{"compound": "bare m-HfO2(-111) surface", "system": "surface O atom (bonded to 3 Hf, and to Si of the adsorbate; 0.2 Å below the adsorbate-free surface's top heavy atom) beside reacted Si2Cl6 (split into Cl4Si2 (on Hf and O) and 2 × Cl (on Hf)), θ = 0.76 nm⁻²", "method": "r2SCAN+rVV10", "remark": "other products may be lower", "length of the shortest oxygen–hafnium bond [Å]": 2.22, "largest bonded O–Hf distance [Å]": 2.53, "oxygen–silicon bond distance to the adsorbate [Å]": 1.64}